When 2H-MoSe2:Tc (P63/mmc, [Tc] = 6.7×10²⁰ cm⁻³, 4.17% of Mo sites) (bulk, supercell with neutral dopants, fixed undoped r2SCAN+rVV10 lattice, Wyckoff site symmetry mm2, spin-orbit coupling omitted) is calculated with TASK on r2SCAN+rVV10 geometries (remark: not checked against measurements; another form is close in energy, and other methods may prefer it; the conduction band edge is ill-defined), the shift upon doping of the lowest component of the split minority-spin CBM is -0.136 eV, the minority-spin CB edge spectral weight in the lowest split component is 26 %, the energy of the second-lowest minority-spin CBM-derived level relative to the undoped CBM is -0.035 eV, the minority-spin spectral weight of the second-lowest CBM sublevel is 24 %, the shift on doping of the third-lowest level of the split conduction band edge (minority spin) is 0.057 eV and the minority-spin spectral weight of the third-lowest split conduction-band-edge level is 42 %.
When BAs (boron arsenide) (space group F-43m) (sheared along [11-2] on the (111) plane with hydrostatic pressure held at 4 GPa, remaining stresses relaxed, stress and strain referenced to the hydrostatically compressed crystal) is calculated with DFT (r2SCAN), the minimum phonon frequency over q-points commensurate with a small supercell at a shear strain of 35% (excluding acoustic modes at Γ, imaginary given as negative) is 3.96 THz.
When structurally amorphous W36Si54C10 (rapidly cooled from the liquid state) is calculated with LDA on PBEsol geometries (remark: a learned potential made the glass), the N(EF) is 0.39 states/(eV atom).
When Y_Zr in m-zirconium dioxide (charge 0, spin 1/2, about C1 symmetry, nucleus: Zr with 7 O at 2.06 to 2.19 Å, 2.19 Å from the atom with the most spin) is calculated with r2SCAN on HSE06 geometries (remark: a lower, rearranged state exists; the isotropic part is numerically unsure by about 3 MHz; the isotropic part lacks core polarization; in a test radical the isotropic part was over 25% off the all-electron value), the isotropic ⁹¹Zr HFCC is 9.03 MHz.
When HfCp(NMe2)3 adsorbed on bare GaN(10-10) (coverage 0.55 per nm², reacted: split into HfC9H17N2 (on Ga and N) and C2H6N (on Ga), 4 Hf-C and 1 Hf-N bonds opened) is calculated with rev-vdW-DF2//r2SCAN+rVV10 (remark: not checked against measurements; other products may be lower), the adsorption energy of the reacted state relative to the gas-phase molecule (negative if exothermic) is -3.31 eV.
We ran rev-vdW-DF2 on an ordered monolayer of the carboxylic acid C13H23F3O2 (R-COOH → RCOO* + H*, R = 12,12,12-trifluorododecyl, H* on a surface anion) on clean anatase TiO2(101) surface (surface density 2.58 molecules per nm², 1 in each cell) and found that its number of gauche torsions along the tails, Ng is 0 per cell, its average number of bonds formed with the substrate is 2 per molecule and its mean bonding distance between oxygen in the molecule and titanium in the surface is 2.08 Å.
When cleavage fracture on (0001) planes in Cd (cadmium) (space group P6_3/mmc) (cut across the 2.90 Å interlayer gap) is calculated with r2SCAN+rVV10 on r2SCAN geometries (remark: not checked against measurements), the Griffith work of fracture after relaxation in a 1×1 in-plane cell (both fracture surfaces together) is 0.929 J/m^2, the unrelaxed work of separation (both surfaces combined) is 0.935 J/m^2 and the σ_max of the rigid traction–separation curve (estimated at the r²SCAN peak position) is 4.30 GPa.
When an O atom (bonded to 1 In and 2 Ga; 3.28 Å from the defect) at interstitial H (charge +1; as a hydroxyl; nearest metals Zn at 2.4 Å, Zn at 2.5 Å, Zn at 2.6 Å, Ga at 2.9 Å and Zn at 3.2 Å) in a-InGaZnO (In:Ga:Zn = 2:1:3) is calculated with DFT (r2SCAN) (remark: not checked against measurements; a learned potential made the glass; includes a lasting rearrangement of the glass; without the cell's charged background, about 0.2 eV higher per unit of positive charge; with the core hole its sign may differ), the initial-state O 1s binding energy relative to the average for oxygen in the defect-free film is 0.20 eV and the initial-state O 1s core-level shift (CLS) from the same atom's binding energy in the pristine structure is 0.10 eV.
When V_In + H near the interface of a-HfO2 on a-In2O3 (0.8 angstroms inside the In2O3 (amorphous) from interface 1) is calculated with hybrid DFT (HSE06) (remark: one site in one model), the total spin magnetization in charge state +2 is 0.00 Bohr magnetons, the H–O bond length, the shortest bond of the H atom, in charge state +2 is 0.967 Å and the IAO charge on the hydrogen atom (q = +2) is 0.40 e.
When a Ge atom (bonded to 1 F at 1.72 Å, 1 O at 1.85 Å and 2 Ge at 2.46 to 2.50 Å; bonded to the added F; 0.6 Å into the Ge from the interface) at a Ge dangling bond (backed by two Ge and one O) with added F (charge 0; 0.2 Å into the amorphous HfO2 from the interface) in a stack of HfO2 on Ge(001) is calculated with hybrid DFT (HSE06) (remark: one small model of the interface), the IAO partial charge on Ge in the ground state is 0.94 e.
We ran LAK on r2SCAN geometries on an O atom (neighbours Ga at 1.83 Å (which has 3 O), In at 2.06 Å (6 O), In at 2.10 Å (5 O); 2.4 Å from the defect) at an O vacancy holding one H (charge -1; as H on metal; the missing O was bonded to 1 In and 3 Ga; nearest metals In at 1.5 Å, Ga at 1.7 Å, Ga at 2.1 Å, Ga at 2.7 Å and Ga at 3.0 Å) in amorphous indium-gallium oxide (1:1 In:Ga) (remark: such values missed their lab check; a learned potential made the glass; metals trap two of the electrons, and in HSE06 such forms are almost never as stable as charge +1; includes a lasting rearrangement of the glass; the sign means little, as η is near 1) and found that its ¹⁷O quadrupole coupling constant (C_Q) is -4.05 MHz and its asymmetry parameter η of the electric field gradient tensor is 0.79.
When an O atom (bonded to 4 In; 3.19 Å from the defect) at an O vacancy (charge 0; the missing O was bonded to 4 In; nearest metals In at 1.4 Å, In at 2.1 Å, In at 2.2 Å, In at 2.5 Å and In at 3.8 Å) in a-InGaZnO (In:Ga:Zn = 10:1:1) is calculated with HSE06 on r2SCAN geometries (remark: such values missed their lab check; a learned potential made the glass; it may ionize in a larger cell), the ¹⁷O quadrupole coupling constant (C_Q) is 1.78 MHz.
We ran rev-vdW-DF2 on the band of the antisymmetric deformation of CH3 bonded to Si (2 modes per cell) at the reacting site after the step SiH3CH3(g) → SiH3* + CH3* (at the two atoms of one dimer (bare Si and bare Si)) on Si(001)-(2×1):H surface (termination intact outside the sites involved) (A_cell = 2.4 nm²) (remark: not checked against measurements; the product may have lower forms) and found that its IR intensity per cell from the dynamic dipole normal to the surface is 0.5 km/mol.
We ran HSE06 on r2SCAN geometries on a Zn atom (bonded to 4 O; to 3 O without the defect; 3.69 Å from the defect) at an O vacancy holding one H (charge +1; as H on metal; the missing O was bonded to 2 In and 1 Zn; nearest metals Zn at 1.8 Å, In at 2.0 Å, In at 2.3 Å, In at 3.2 Å and Zn at 3.5 Å) in amorphous indium-zinc oxide (1:2 In:Zn) (remark: such values missed their lab check; a learned potential made the glass) and found that its zinc-67 quadrupolar coupling C_Q is 44.4 MHz.
When H diffusion along the Σ5 (001) twist grain boundary in bcc Mo is calculated with DFT (PBEsol) (remark: the same calculation in r2SCAN missed its lab check), the activation energy for diffusion along [310] (including any defect formation energy) is 0.42 eV, the activation energy for diffusion along [-130] (including any defect formation energy) is 0.42 eV, the activation energy in the easiest direction minus the bulk value is 0.25 eV and the ΔQ + E_seg for the direction of lowest activation energy, with ΔQ = Qgb − Q_bulk is -0.71 eV.
We ran LAK with a full core hole on r2SCAN geometries on an O atom (of a hydroxyl; neighbours In at 2.21 Å (which has 6 O), In at 2.23 Å (6 O), In at 2.29 Å (6 O); H at 0.972 Å; 0.97 Å from the defect) at interstitial H (charge +1; as a hydroxyl; nearest metals In at 2.6 Å, In at 2.6 Å, In at 2.6 Å, Ga at 2.7 Å and In at 2.8 Å) in a-InGaZnO (In:Ga:Zn = 3:1:1) (1 eV broadening, energies calibrated against the measured ZnO peak) (remark: not checked against measurements; a learned potential made the glass; includes a lasting rearrangement of the glass) and found that its O K-edge absorption intensity at the top of peak 1 of 2 (as a cross section) is 1.64 Mb and its O K-edge absorption cross section at the 2nd of 2 peaks is 0.83 Mb.